Computed values

Crystal; Space group; Case; Theory; Remark; Result
Si-O bond-breaking step in wet etching of SiO2 (modeled by the Si(OH)2F-OSiH3 cluster) by liquid water; -; 1 further explicit water, in pure water, associative path; LC-ωPBE-D3(BJ)/SMD//B3LYP-D4; this method missed its lab check; "complexation free energy at 25 °C (reactant complex minus separated reactants) 10.5 kJ mol⁻¹; ΔG‡(TS1) vs. separated reactants (Si–O formation, 25 °C) 43.1 kJ mol⁻¹; Gibbs energy change from the separated reactants to the first intermediate (adduct) at 25 °C 38.3 kJ mol⁻¹; free energy of the second transition state (2 hydrogen transfers) with respect to the isolated reactants at 25 °C 80.1 kJ mol⁻¹; free energy of the product complex with respect to the isolated reactants at 25 °C 28.4 kJ mol⁻¹"
4H-SiC; -; Si-site Pd, 4H polytype, charge +1, spin 1/2, on the hexagonal site of Si, about C3v symmetry, nucleus: Si with 4 C at 1.88 to 1.89 Å, 4.63 Å from the atom with the most spin, mean of 3 alike; r2SCAN on HSE06 geometries; -; net unpaired spin inside the atomic Voronoi polyhedron 0.004 electrons
reaction Cu(CH3)* + H* → Cu* + CH4* on Al/Cu-terminated η2-CuAl(001) (axes b < c < a); -; -; rev-vdW-DF2; this method puts whole depositions too far uphill; ΔE of reaction with adsorbates at infinite separation 0.17 eV
HfO2; Pca21; Mg–N complex (Mg_Hf–N_O), charge +3, at a 3-fold site of O, C1 symmetry, local vibrational mode: the 3rd highest of 3; r²SCAN; -; "modal KE fraction (O neighbour, 1.26 Å from defect N) 0.43; modal KE fraction (O neighbour, 1.27 Å from defect N) 0.40; proportion of the vibrational mode's kinetic energy localised on the nitrogen of the defect 0.16"
IrO(EtCp) adsorbed on Ir(100); -; -; optB88-vdW//rev-vdW-DF2; "the same calculation in rev-vdW-DF2 missed its lab check; an adsorbate's ring lies on the surface, and has nearly left its metal"; formation energy relative to Ir(s), CH4(g), H2O(g) and H2(g) 5.45 eV
gaseous nPrCOOH; -; name: butyric acid; binary-encounter-Bethe (BEB) theory on G0W0 levels//ωB97X-D3(BJ); not checked against measurements; peak position of the electron-impact ionization cross section 82 eV
α-Al2O3(0001) (hydroxylated, bridging OH: 15.3 nm⁻²); -; "band of the O-H stretch of OH bonded to two Al (the higher in wavenumber of 2 such; 2 modes per cell) at the reacting site before the step O-H* + RuCp2 → O-Ru(C5H5)* + CpH, lateral cell size 1.4 nm²"; rev-vdW-DF2; -; mean length of the bonds involved in the stretch 0.968 Å
La_W substitutional defect in amorphous WSi2; -; site-averaged; RPBE on r2SCAN geometries; "not checked against measurements; a learned potential made the glass"; substitution energy relative to bulk La and bulk W 1.16 eV
dissociation of adsorbed CH2CNHCH2 into adsorbed CH2CNHCH and H on Ni(111); -; -; rev-vdW-DF2; not checked against measurements; ΔE of reaction with adsorbates at infinite separation -0.09 eV
amorphous mixed oxide of indium, gallium and zinc in the atomic proportions 2:1:3; -; "O atom (neighbours Ga at 1.85 Å (which has 4 O), Zn at 1.93 Å (4 O), Zn at 1.98 Å (4 O); 2.48 Å from the defect) at an O vacancy holding one H (charge -1; as H on metal; the missing O was bonded to 2 In and 1 Ga; nearest metals In at 1.9 Å, Ga at 1.9 Å, In at 2.4 Å, Zn at 2.6 Å and Zn at 3.3 Å)"; LAK on r2SCAN geometries; "such values missed their lab check; a learned potential made the glass; it may ionize in a larger cell; metals trap two of the electrons, and in HSE06 such forms are almost never as stable as charge +1"; "¹⁷O C_Q 4.57 MHz; quadrupolar asymmetry parameter ηQ 0.73"
Al–N bond cleavage in Al(OH)F(H2O)-NHAl(OH)2(H2O) (a cluster model of AlN) by HCl in aqueous solution; -; 3 more waters included explicitly, 1 mol dm⁻³ etchant with its components already associated, metal first takes up the new ligand; r2SCAN-D4/SMD//B3LYP-D4; "this method missed its lab check; the change with temperature is unreliable; the metal has fewer neighbors than in many solids, so may react far more easily than its film; the metal may hold too few waters; ωB97M-V's barriers on metals are below measured ones; forms with a further bridge, which can be much lower, were left out"; log10 k (Eyring, per bond, k in s⁻¹, 80 °C, 1 M preassociated etchant) 0.4
indium gallium oxide (amorphous, 1 In per 2 Ga); -; "O atom (bonded to 2 In and 1 Ga; 3.73 Å from the defect) at interstitial H (charge +1; as a hydroxyl; nearest metals Ga at 2.5 Å, In at 2.6 Å, Ga at 2.7 Å, Ga at 2.8 Å and In at 3.2 Å)"; LAK on r2SCAN geometries; "such values missed their lab check; a learned potential made the glass"; ¹⁷O C_Q 4.73 MHz
Ge(100)-(2×1), with one OH and one H on each dimer, and every OH on the same side of the row; -; "C atom (in C8H25HfN4; bonded to 3 H and N; C-N 1.45 Å; one of 4 alike) of reacted Hf(NMe2)4 (turned into C8H26HfN4O (with H2O from the slab, on Ge and O)), coverage 0.78 per nm²"; r2SCAN ΔSCF on r2SCAN+rVV10 geometries; "its lab check passed, but had no case like this; other products may be lower"; C 1s BE (vs. E_vac of the adsorbate-free surface, one-point calibration to experiment) 289.76 eV
HfZrO4; Pc; Sr on Hf's site next to a vacancy of O, polar orthorhombic phase, Hf and Zr in alternate (001) planes, charge +1, spin 1/2, on the O site with 2 Hf and 1 Zr at a mean 2.11 Å, about C1 symmetry, nucleus: Zr with 7 O at 2.07 to 2.26 Å, 2.07 Å from the atom with the most spin; DD-PBE0 on HSE06 geometries; "this charge is never the stable one; the isotropic part lacks core polarization"; ⁹¹Zr dipolar hyperfine term T (A∥ = a_iso + 2T) -0.74 MHz
GaN(0001) with 75 % F coverage relative to top-layer Ga; -; ligand transfer F* + Hhfac → hfac* + HF, which hands hfac to a top Ga atom (originally bonded to 3 N and 3 F), lateral cell area of 1.40 nm²; transition-state theory on ωB97M-V//r2SCAN+rVV10; "r2SCAN+rVV10 missed its lab check on barriers; a higher saddle may lie on the way; other bonds change too; the polar slab has an unscreened field; the products lie above the transition state"; "lg(k/s⁻¹) at 150 °C, reactant already adsorbed 7.4; lg(k/s⁻¹) at 250 °C, reactant already adsorbed 8.4; lg(k/s⁻¹) at 350 °C, reactant already adsorbed 9.1"
cubic Y2O3; Ia-3; Al on Y's site next to Al on Y's site, charge -1, spin 1/2, on the Y site with 6 O at a mean 2.28 Å and the Y site with 6 O at a mean 2.28 Å, about C1 symmetry, nucleus: Y with 6 O at 2.24 to 2.39 Å, 3.83 Å from the atom with the most spin; HSE06; -; "net unpaired spin inside the atomic Voronoi polyhedron 0.120 electrons; s-projected spin magnetization within the atom's PAW sphere 0.005 electrons; spin-up minus spin-down p occupation in the atom's PAW sphere 0.017 electrons; d-projected spin magnetization within the atom's PAW sphere 0.052 electrons; atomic f spin population ρf (PAW sphere) 0.004 electrons"